Calculated properties

## C9H8BrNO2 in P-1
r2SCAN + SOC results
valence-band spin splitting: 0.00 meV
valence-band spin-splitting coefficient α: 0.00 eV Å
spin splitting of the conduction band: 0.00 meV
spin-splitting strength α in the conduction band: 0.00 eV Å